crystal & space group & system & theory & remark & result \\
\hline
intermediate state in Si-O bond cleavage by H3PO4(aq) in SiO2 modeled as the cluster Si(OH)3-OSiH3 & - & no further explicit waters, etchant at 1 mol/L, associative path; at this point: adduct & ωB97M-V/SMD//B3LYP-D4 & - & Wiberg bond index (WBI) for the Si-O bond to the departing group 0.31; central Si atomic charge (IAO) 1.90 e; leaving-oxygen IAO charge -0.81 e \\
monoclinic HfO2 & - & (C_O + In_Hf) complex, lowest-energy configuration for each charge state & DFT-HSE06 & the supercell may bias an open shell's anisotropy; not checked against measurements & change in defect formation energy at -1.5% volumetric strain under hydrostatic deformation, charge state 0 150 meV; change in defect formation energy at +1.5% volumetric strain under hydrostatic deformation, charge state 0 -131 meV; E_form(ε_biax = -2%) − E_form(ε_biax = 0), (001) plane, q = 0 175 meV; E_form(ε_biax = +2%) − E_form(ε_biax = 0), (001) plane, q = 0 -221 meV; ΔEf (q = 0) at -1% strain under uniaxial stress along [100] 74 meV; ΔEf (q = 0) at +1% strain under uniaxial stress along [100] -78 meV \\
amorphous multicomponent oxide with In, Ga and Zn cations in a mole ratio of 3:1:1 & - & O atom (of a hydroxyl; neighbours In at 2.17 Å (which has 6 O), In at 2.18 Å (6 O); H at 0.979 Å; 0.98 Å from the defect) at interstitial H (charge -1; as a hydroxyl; nearest metals Ga at 2.6 Å, Ga at 2.7 Å, In at 2.7 Å, In at 2.8 Å and In at 3.2 Å) & HSE06 on r²SCAN geometries & such values missed their lab check; a learned potential made the glass; metals trap two of the electrons, and in HSE06 such forms are almost never as stable as charge +1 & ¹⁷O quadrupole coupling constant (C_Q) -5.50 MHz; electric field gradient asymmetry parameter 0.32 \\
oxygen vacancy near the a-ZrO2/a-Al2O3 interface & - & at a depth of 0.1 Å in amorphous Al2O3 from interface 1, with 2 Al and 1 Zr nearest neighbors & DFT-r2SCAN & one site in one model; includes a wider rearrangement of the stack; not converged with the cell's size; a lower structure may be missing; the same calculation in HSE06 missed its lab check & U_eff (q = +1) -1.23 eV \\
bond scission of adsorbed CH2CH that gives C2H2* and H* on iridium (100) & - & - & rev-vdW-DF2 & not checked against measurements & ΔEr (each adsorbed species calculated separately) -0.76 eV \\
β-Si3N4(0001) slab covered with 6.0 F/nm² and 6.0 NH/nm² & - & etch step (*N)2(*NH)SiF + HF(g) → (*N)(*NH)SiF2 + *NH (HF breaking the Si-N back bond (to *N)), simulation cell of 1.50 nm² & r²SCAN+rVV10 & the product has a lower form & change in outward dipole moment per cell from the initial surface to the adsorbed products 0.01 e Å \\
NiSi2 & Fm-3m & Bi impurity, chemical potentials bounded by the elemental phases or spontaneous vacancy formation, competing compounds not considered & PBEsol on r²SCAN geometries & the same calculation in r2SCAN missed its lab check; this route is in doubt & equilibrium activation energy for diffusion by the Si vacancy mechanism, relative to its most stable site (Ni-rich limit) 0.62 eV; activation energy for Si-vacancy-mediated diffusion at equilibrium under Si-rich conditions, referenced to the most stable site 1.30 eV \\
oxygen vacancy near the interface of germanium (001) with Al2O3 & - & in a-Al2O3 at a distance of 0.4 Å from interface 1, where the upper Ge(001) surface meets Al2O3, position coordinated to 1 Al and 2 Ge & TASK & one site in one model; includes a wider rearrangement of the stack; the carrier is trapped on other atoms nearby; its rebonding leaves an atom further out short of a bond; not converged with the cell's size; the same calculation in HSE06 missed its lab check & U_eff (q = -1) -0.81 eV \\
C on Ga's site with added H near the interface of Si3N4 on the polar faces of GaN & - & 5.7 Å inside GaN from interface 1, Si3N4/GaN on the (0001) Ga face & TASK & one site in one model; the passivant doesn't stay bonded at the defect; the same calculation in HSE06 missed its lab check & trap energy ET − EV for the +2/0 transition, with respect to the GaN valence band 1.87 eV \\
the aqueous cleavage of the Si-O bond of SiH3-OH by F⁻ & - & 3 further explicit waters, etchant at 1 mol/L, associative path & ωB97M-V/SMD//B3LYP-D4 & this method missed its lab check & G(product complex) − G(separated reactants) at 25 °C 82.6 kJ/mol \\
Ta & Im-3m & randomly placed Ti atoms on Ta sites, 12.0 per 100 lattice sites & LDA on PBEsol geometries & - & DOS at EF 1.4 states/(eV atom) \\
isolated Pt_ad on Ag(111) (biaxial tension, ε = 1.5%) & - & - & transition-state theory on PBEsol with r²SCAN+rVV10's prefactor & not checked against measurements; only a scale, as the barrier is under 3 kT & surface-diffusion hop rate per path, lowest-barrier direction, 25 °C 1.4e+11 s⁻¹; surface-diffusion hop rate per path, lowest-barrier direction, 100 °C 2.3e+11 s⁻¹; surface-diffusion hop rate per path, lowest-barrier direction, 250 °C 4.3e+11 s⁻¹; surface-diffusion hop rate per path, lowest-barrier direction, 400 °C 6e+11 s⁻¹ \\